Computed values

| Formula | Case | Method | Remark | Activation energy for long-range migration out of the deepest trap site, charge +1 [eV] |
|---|---|---|---|---|
| H interstitial in low-density amorphous InGaZnO₄ (5.24 g/cm³) | structure 7, 168 atoms per cell | HISS | a learned potential made the glass; the activation energy is too high, to judge by measurements | 1.64 |